Calculated properties

1. hexagonal GaHf₂C (P6₃/mmc): r²SCAN+rVV10 shear modulus μ 113 GPa, Young's modulus of elasticity 272 GPa
2. TiNbSbO6 (Cc): DFT-r2SCAN shear modulus μ 62 GPa, Young's modulus of elasticity 157 GPa